AM05 predicts that IrPt (P4/mmm) has a density of electronic states g(E) within roughly 0.2 eV on either side of the Fermi level of 1.371 states/eV per atom and an average band velocity magnitude at EF of 4.576 10⁵ m/s.

WC gives Sn₃STe₂ (P3̄m1) an atomic volume of 29 A^3/atom.

PET-OMat-S (machine-learned potential) predicts that NbAsI (Cm) (-1.5% uniaxial strain along [100]) has an E(ε) − E(0) of 1.117 meV atom⁻¹ and a uniaxial stress σ (positive in tension) of -0.770 GPa.

DFT-PBE predicts that MnPtAs (F4̄3m) (remark: without LO-TO splitting) has a highest Γ-point phonon frequency of 194 cm⁻¹.

optB88-vdW predicts that ordered Cd₀.₂₅Zn₀.₇₅O (R3m) (remark: doubtful: the gap is so narrow that the bands may be inverted) has a hole effective mass mh* harmonically averaged over directions of 0.265 m0.

DFT-PBE gives WAs₂ (C2/m) (-0.8% biaxial strain in the (010) plane) a theoretical band gap of 0.0 eV.

DFT (LDA) predicts that Cu2SeTe (P-6m2) has a frequency of the lowest Γ-point optical mode (negative values denote imaginary frequencies) of 96.61 cm⁻¹.

DFT-PBE predicts that CaZrO₃ (Cm) (-2.4% biaxial strain in the (010) plane) has an electron band mass of 1.28 m0.